Computed values

compound; space group; case; functional; calculated Eg^dir [eV]; measured
monoclinic SiGeP2O; P21; -; BLYP; 1.521; -
trigonal Zn6SeS2Te3; P31m; biaxial ε∥ = +0.8%, (0001) plane; HSE06@PBE; 1.191; -
orthorhombic ordered Sc0.5Al0.5N; Pna21; biaxial ε∥ = -2.25%, (100) plane; HSE06; 3.478; -
monoclinic Y2GeSiO7; Pm; biaxial ε∥ = -2%, (001) plane; HSE06@PBE; 6.052; -
In2Ga6Se5S3; P3m1; -; HSE06@PBE; 1.464; -
cubic K2BiNbO6; Fm-3m; -; PBEsol; 0.644; -
cubic calcium titanate; -; -; TASK; 3.158; CaTiO3 (orthorhombic perovskite, Pnma): smallest direct gap 3.5 eV (Gamma-Gamma, approximate)
orthorhombic KScSn2O6; Amm2; -; r2SCAN; 2.922; -
HAlO2; Pmn21; at 2.5 GPa; GW (G0W0 from PBE); 8.558; -
tetragonal ordered Cd0.5Zn0.5S; P-4m2; -; LDA; 1.177; -
rhombohedral lithium bismuthate; R-3c; -3% biaxial strain in (0001), no Poisson relaxation; HSE06@PBE; 2.173; unstrained LiBiO3 (Pccn): optical gap 1.8 eV (diffuse reflectance)
GeSSe; -; two-dimensional structure, using the SnSSe cell parameters; optB88-vdW; 0.665; -